DFT results

According to transition-state theory on HSE06-D3(BJ)//r²SCAN+rVV10, the reaction O-H* + GaMe3 → O-GaMe2* + CH4 (GaMe3 = trimethylgallium) at a full inhibitor layer of butanethiol (bound by BuSH + OH* → C4H9S* + H2O; 3.3 per nm²) on amorphous HfO2 with 6.7 OH per nm² (1.19 nm² cell, gas at 10 Pa) (remark: not checked against measurements; one patch of a glass that a learned potential made; with estimated vibrations) has a log10(net TOF / s⁻¹) at 150 °C, without competing reactions of -4.8, a log10(net TOF / s⁻¹) at 250 °C, without competing reactions of -4.4 and a log10(net TOF / s⁻¹) at 350 °C, without competing reactions of -4.1.
At the transition-state theory on r²SCAN+rVV10 level, the reaction ZrCp(NMe2)3 → Zr(C5H5)(NMe2)2* + NMe2* (ZrCp(NMe2)3 = (cyclopentadienyl)tris(dimethylamido)zirconium) at a full inhibitor layer of butanethiol (bound by BuSH → C4H9S* + ½ H2; 6.1 per nm²) on bare W(110) slab (1.48 nm² cell, gas at 10 Pa) (remark: not checked against measurements; a surface atom is drawn up, over an unknown barrier; from a constrained structure, not a true saddle; the final products' energy is unknown; with estimated vibrations) shows a log10(net TOF / s⁻¹) at 150 °C, without competing reactions of -117.4, a log10(net TOF / s⁻¹) at 250 °C, without competing reactions of -96.2 and a log10(net TOF / s⁻¹) at 350 °C, without competing reactions of -81.8.
According to transition-state theory on optB88-vdW//r²SCAN+rVV10, the reaction Ru(acac)3 → C15H20O6Ru* + H* (by C-H scission, on the surface's metal atoms; Ru(acac)3 = tris(acetylacetonato)ruthenium) on bare TaN(100) (cubic, distorted) (1.54 nm² cell, gas at 10 Pa) (remark: r2SCAN+rVV10 missed its lab check on sticking probabilities; a structure isn't fully relaxed; assumes that the H is carried off; crowded by its periodic images; its electronic state is in doubt; the adsorbed molecule has a nearly broken bond; the ideal slab's distortion is peculiar to this cell; with estimated vibrations) has a log10(net TOF / s⁻¹) at 150 °C, without competing reactions of 4.1, a log10(net TOF / s⁻¹) at 250 °C, without competing reactions of 4.1, a log10(net TOF / s⁻¹) at 350 °C, without competing reactions of 4.0 and a log10(net TOF / s⁻¹) at 450 °C, without competing reactions of 4.0.
According to transition-state theory on rev-vdW-DF2//r²SCAN+rVV10, the reaction [C6H5FN]* + HfCl4 → Cl* + [C6H5FN]HfCl3 at a full inhibitor layer of FC6H4NH2 (bound by FC6H4NH2 → C6H5NF* + ½ H2; 5.4 per nm²) on bare Cu(111) slab (1.48 nm² cell, gas at 10 Pa) (remark: not checked against measurements; a surface atom is drawn up, over an unknown barrier; no saddle was found; the products lie above the transition state; with estimated vibrations) has a log10(net TOF / s⁻¹) at 150 °C, without competing reactions of -15.5, a log10(net TOF / s⁻¹) at 250 °C, without competing reactions of -11.5 and a log10(net TOF / s⁻¹) at 350 °C, without competing reactions of -8.7.
At the transition-state theory on r²SCAN+rVV10 level, the reaction AlHMe2 → C2H6Al* + H* (by C-H scission, on the surface's metal atoms; AlHMe2 = hydridodimethylaluminium) at a full inhibitor layer of aniline (bound by aniline → C6H6N* + ½ H2; 4.5 per nm²), less one molecule per cell, on clean TiN(100) (1.78 nm² cell, gas at 10 Pa) (remark: not checked against measurements; assumes that the H is carried off; with estimated vibrations) shows a log10(net TOF / s⁻¹) at 150 °C, without competing reactions of -14.7, a log10(net TOF / s⁻¹) at 250 °C, without competing reactions of -9.4 and a log10(net TOF / s⁻¹) at 350 °C, without competing reactions of -5.9.
According to transition-state theory on optB88-vdW//r²SCAN+rVV10, the reaction C4H9S* → C4H8 + S* + H* at a full inhibitor layer of butanethiol (bound by BuSH + OH* → C4H9S* + H2O; 3.8 per nm²) on non-crystalline RuO$_2$ skin on Ru(0001) carrying 3.8 OH groups per nm² (native oxide of ruthenium, modelled) (1.57 nm² cell) (remark: r2SCAN+rVV10 missed its lab check on layers' densities and losses; its electronic state is in doubt; one patch of a glass that a learned potential made; the loss may only thin the layer) has a log10(net TOF / s⁻¹) at 150 °C, without competing reactions of -4.5, a log10(net TOF / s⁻¹) at 250 °C, without competing reactions of -1.1, a log10(net TOF / s⁻¹) at 350 °C, without competing reactions of 1.2 and a log10(net TOF / s⁻¹) at 450 °C, without competing reactions of 2.9.
At the transition-state theory on optB88-vdW//r²SCAN+rVV10 level, the reaction Ru(acac)3 → C15H20O6Ru* + H* (by C-H scission; Ru(acac)3 = tris(acetylacetonato)ruthenium) at a full inhibitor layer of butanethiol (bound by BuSH → C4H9S* + ½ H2; 5.7 per nm²), less one molecule per cell, on bare Ru(0001) (1.57 nm² cell, gas at 10 Pa) (remark: not checked against measurements; a product has no bond to the surface, and might desorb; assumes that the H is carried off; with estimated vibrations) shows a log10(net TOF / s⁻¹) at 150 °C, without competing reactions of -10.3, a log10(net TOF / s⁻¹) at 250 °C, without competing reactions of -9.6 and a log10(net TOF / s⁻¹) at 350 °C, without competing reactions of -9.1.
According to transition-state theory on rev-vdW-DF2//r²SCAN+rVV10, the reaction Co(CO)2* + H2 → CoH(CO)2* + H* (with that H on an atom that held the fragment) on methylated amorphous SiO2 (a model of SiOCH), with 2.8 Si-CH3 and 1.4 OH per nm², carrying the product of O-H* + CoCp(CO)2 → O-Co(CO)2* + CpH (1.45 nm² cell, gas at 10 Pa) (remark: not checked against measurements; a structure isn't fully relaxed; one patch of a glass that a learned potential made; the product can fall back, so it assumes a further step that takes 1 s; the slab may have a lower form; with estimated vibrations) has a log10(net TOF / s⁻¹) at 150 °C, without competing reactions of -10.1, a log10(net TOF / s⁻¹) at 250 °C, without competing reactions of -10.3, a log10(net TOF / s⁻¹) at 350 °C, without competing reactions of -10.4 and a log10(net TOF / s⁻¹) at 450 °C, without competing reactions of -10.6.